Compound	Space group	Case	Functional	Remark	Result
MgAl2Si2	P-3m1	(11-20) surface, 4.1 Å film	LDA	-	valence band maximum below the vacuum level 4.66 eV
trigonal aluminum gallium nitride Al₅GaN₆(101̄0) surface	P31m	9.4 Å film	PBEsol	-	theoretical bandgap energy 2.82 eV
rhombohedral cadmium tin fluoride CdSnF₆	R3̄	substitutional Sb impurity at the Sn site (SbSn), 1 in 4	PBEsol+D3	doubtful: it includes the strain energy of another functional's geometry	ΔE_sub 2.08 eV
cadmium iodide CdI₂	-	substitutional Al impurity at the Cd site (AlCd) in a sheet, under +2.25% of biaxial strain in its plane, 14.3% Al	HSE06@PBE	-	CBM depth below vacuum 3.81 eV
Ga2SeS	P3m1	neutral Ga-on-Se antisite (site 2 of 2), 32-atom cell	PBE+D3(BJ)	-	average displacement of first-nearest-neighbor atoms away from the defect site 0.100 Å; maximum atomic displacement in the host lattice 0.139 Å
trigonal GeSiCSn	P3m1	-	PET-OMat-S (machine-learned potential)	-	V/N 19.0 Å3/atom
trigonal Te(0001) surface	P3₁21	8.0 Å film	WC	-	specific surface energy 0.75 J/m²
monoclinic Al₄GeO₈(001) surface	C2/m	7.6 Å film	vdW-DF-cx	doubtful: it includes the strain energy of another functional's geometry	specific surface energy 1.93 J/m²
Al5InN6	P31m	-	PET-OMAD-S (machine-learned potential)	-	excess enthalpy over a mechanical mixture of P63mc InN and P63mc AlN 17.66 meV/atom
tetragonal Fe₂Pt₃Pd₃ intermetallic	P4mm	substitutional Cu impurity at the Fe site (CuFe) (next to 8 Pd and 4 Pt), 25% Cu	PBE	-	N(E) within ~0.4 eV of EF 1.009 states/eV per atom; spin polarization near the Fermi level -25.71 %; net spin magnetization integrated over the cell 12.86 μB; largest local magnetic moment (spin contribution) 3.266 μB
cubic Ba₆N₂AsP	Fm3̄m	-	mBJ	-	directional harmonic mean hole mass ⟨1/mh*⟩⁻¹ 0.513 m_0
orthorhombic ordered Sr₀.₅Ca₀.₅H₂(100) surface	Pmn2₁	9.3 Å film	optB88-vdW	-	CBM depth below vacuum 0.99 eV
rock-salt MgSe	Fm-3m	(001) surface, 10.9 Å film	revPBE	-	CBM depth below vacuum 3.23 eV
Heusler LiPd2Ga	Fm-3m	-	LAK	doubtful	N(E) within ~0.4 eV of EF 0.345 states/eV per atom
hexagonal ordered W₀.₂₅Mo₀.₇₅N	P6̄m2	substitutional S impurity at the N site (SN) (next to 3 Mo and 3 W), 25% S	PBEsol	-	lattice constant a 2.892 Å; lattice constant c 12.01 Å; ⟨dNN⟩ (dopant site, 6-fold coordination) 2.482 Å; ΔV_atom/V_atom 10.02 %
WC-type TaN(112̄0) surface	-	8.9 Å film	PBE	-	specific surface energy 3.09 J/m²